Computed values

The removal of one surface atom as MgBr2(g) on MgO(100), starting from the clean surface, with 0.7 O per nm² each exchanged for 2 Br (1.41 nm² slab cell) was studied in RPBE//r2SCAN+rVV10 (remark: not checked against measurements; an upper bound), where its removal energy (at the easiest site found, with any ligands taken from the surface) equals 4.04 eV.
Within LAK, interstitial N in a stack of amorphous SiO2 between Ru(0001) electrodes with 1.1 more O per nm² (interface 1, 1.0 Å from the electrode's surface plane, 10.5×10¹³ /cm²) (remark: one site in one model; only its sign was checked against measurements) is found to have a shift of the electron barrier (positive if the effective work function rises) of 0.06 eV.
H2O adsorbed on a full inhibitor layer of pivalic acid (bound by tBuCOOH → C5H9O2* + ½ H2; 3.4 per nm²) on clean (111) surface of copper (in-plane cell area 1.48 nm²) was studied in r2SCAN+rVV10 (remark: this method missed its lab check on layers' densities and losses), where its molecular adsorption energy (negative if bound) equals -1.19 eV.
CrB-type strontium monogermanide (c < a < b setting) was studied in RPBE + Boltzmann transport with electron-phonon scattering (remark: the same calculation in r2SCAN missed its lab check on Hall coefficients for a constant mean free path; so anisotropic that a polycrystal's value can lie far from the mean), where its ordinary weak-field Hall coefficient at 295 K (negative if electron-like) (field along a) equals -13.1 ×10⁻¹⁰ m³/C, its ordinary weak-field Hall coefficient at 295 K (negative if electron-like) (field along b) equals 13.2 ×10⁻¹⁰ m³/C, its ordinary weak-field Hall coefficient at 295 K (negative if electron-like) (field along c) equals -12.2 ×10⁻¹⁰ m³/C, its ordinary weak-field Hall coefficient at 295 K (negative if electron-like) (averaged over directions) equals -4.03 ×10⁻¹⁰ m³/C and its phonon-limited Hall mobility at 295 K (from the means over directions) equals 11 cm²/(V s).
RuO4 adsorbed on a full inhibitor layer of butanal (bound by butanal → C4H7O* + ½ H2; 5.6 per nm²) on TiN(100) (clean surface) (in-plane cell area 1.78 nm², pressure of the gas 10 Pa) was studied in transition-state theory on optB88-vdW//r2SCAN+rVV10 (remark: not checked against measurements; each molecule is taken to wait as the bound ion; the adsorbed precursor is ionized, so this holds only at about one per cell; with estimated vibrations), where its log10 of the equilibrium fractional coverage by the intact molecule, ignoring reactions (250 °C) equals -1.6.
Within optB88-vdW//r2SCAN+rVV10, the reaction O-H* + RuO4 → O-RuO3(OH)* on hydroxylated monoclinic ZrO2(-111) facet bearing 4.5 bridging OH groups per square nanometer (in-plane cell area 1.33 nm²) (remark: r2SCAN+rVV10 missed its lab check on barriers) is found to have a transition-state energy (relative to the separated reactants) of -0.24 eV.
Within HSE06, a substitutional nitrogen impurity (N_O) in an amorphous oxide of Ga and Zn in the atomic ratio 1:5 (in place of an O atom that was bonded to four Zn atoms at 1.85, 1.94, 2.02 and 2.44 Å) (remark: a learned potential made the glass; not checked against measurements, and a related check on crystals missed; one site in one model; includes a lasting rearrangement of the glass) is found to have a transition level above valence band (+1/-1) of 1.65 eV.
Within ωB97M-V//ωB97X-D3(BJ), the reactant complex of the gas-phase ligand exchange Ru(C2H5)Cp(CO)2 + Al(CH3)3 → Ru(CH3)Cp(CO)2 + Al(C2H5)(CH3)2 (total electron spin 0) (remark: not checked against measurements) is found to have an enthalpy at 298 K relative to the separated reactants of -21.9 kJ/mol.
Within scalar-relativistic ωB97M-V, an isolated pair of neutral Be and Xe atoms (lowest electronic state found, head-on collision, by centre-of-mass energy) (remark: not checked against measurements) is found to have a distance of closest approach (at 1000 eV) of 0.3821 Å and a distance of closest approach (at 3000 eV) of 0.2368 Å.
the Σ3 (112) symmetric tilt grain boundary about the [1-10] axis in CsCl-type RuAl, with an interstitial H (with 4.59 solute atoms per square nanometre) was studied in PBEsol + Landauer transport (remark: the same calculation in r2SCAN missed its lab check on pure metals' clean boundaries), where its specific resistance added to the clean boundary's equals -0.014 fΩ m², its specific resistance equals 0.608 fΩ m², its mean electron reflection probability equals 45.4 % and its Landauer conductance per area equals 0.7466 ×10¹⁵ S/m².
The reaction O-H* + AsH3 → O-AsH2* + H2 on amorphous SiO2 surface with an OH density of 4.1 nm⁻² (in-plane cell area 1.45 nm²) was studied in rev-vdW-DF2//r2SCAN+rVV10 (remark: not checked against measurements; one patch of a glass that a learned potential made; the slab has a lower form), where its reaction energy (from the separated reactants to the adsorbed products) equals 0.15 eV, its reaction energy (from the separated reactants to the separated products) equals 0.23 eV and its desorption energy of the gaseous product equals 0.08 eV.
C on N's site next to P on Si's site in beta-Si3N4 in P63/m (in its lowest form at each charge) was studied in HSE06 (remark: the pair may not be bound; not checked against measurements), where its relaxation volume (charge -2, Fermi level at the valence band top) equals 5.7 Å³, its relaxation volume (charge -2, Fermi level at the conduction band bottom) equals 1.3 Å³, its slope of the formation energy with tensile biaxial strain in the (001) plane (charge -2, Fermi level at the valence band top) equals -208 meV/%, its slope of the formation energy with tensile strain under uniaxial stress along [100] (charge -2, Fermi level at the valence band top, minimum over orientations) equals -105 meV/% and its slope of the formation energy with tensile strain under uniaxial stress along [100] (charge -2, Fermi level at the valence band top, maximum over orientations) equals 29 meV/%.
Within r2SCAN+rVV10 on rescaled r2SCAN geometries, Br_i diffusion in Ru (ruthenium) in P63/mmc, No. 194 (remark: not checked against measurements; the small cell strains the interstitial, raising its energy; the small cell strains the saddle, raising its energy) is found to have a migration barrier for diffusion in three dimensions (without zero-point energy) of 0.98 eV and a migration barrier for diffusion in three dimensions (with zero-point energy from r2SCAN) of 0.95 eV.
Within r2SCAN+rVV10 on rescaled rev-vdW-DF2 geometries, substitutional Mo at a top-layer Si site of Co/Si-terminated CoSi(100) (remark: the same calculation in rev-vdW-DF2 missed its lab check on pure metals; the slab may have a lower magnetic state; the clean slab may be magnetic) is found to have a substitution energy (Mo taken from solid Mo, Si returned to solid Si) of 2.08 eV.
Within r2SCAN, interstitial C next to interstitial H in diamond cubic Si in Fd-3m (charge -1, C1 symmetry, local vibrational mode: the 2nd highest of 6, a bend or wag of H across its bond to C) is found to have a share of the mode's kinetic energy (on the defect's H) of 0.89, a share of the mode's kinetic energy (on the defect's C) of 0.10 and an angle of the motion from a ⟨110⟩ direction (for the defect's H) of 13 degrees.
Within transition-state theory on HSE06-D3(BJ)//r2SCAN+rVV10 with a ωB97M-V cluster correction, the reaction Si-H* + Si2Cl6 → Si-Si(SiCl3)Cl2* + HCl (ligand exchange on a hydrogen-ended surface; SiCl3 = trichlorosilyl) on 4H-SiC(0001), with one H on each top Si atom (A_cell = 0.98 nm²) (remark: not checked against measurements; on the hexagonally stacked one of this polytype's two terraces) is found to have a log10 of the rate of crossing the barrier in s⁻¹ (from the gas at 1 Torr, per free site, 100 °C) of -42.5, a log10 of the rate of crossing the barrier in s⁻¹ (from the gas at 1 Torr, per free site, 200 °C) of -33.4, a log10 of the rate of crossing the barrier in s⁻¹ (from the gas at 1 Torr, per free site, 300 °C) of -27.4, a log10 of the rate of crossing the barrier in s⁻¹ (from the gas at 1 Torr, per free site, 400 °C) of -23.1, a log10 of the rate constant of crossing the barrier in s⁻¹ (from the adsorbed state, 100 °C) of -37.2 and a log10 of the rate constant of crossing the barrier in s⁻¹ (from the adsorbed state, 200 °C) of -26.6.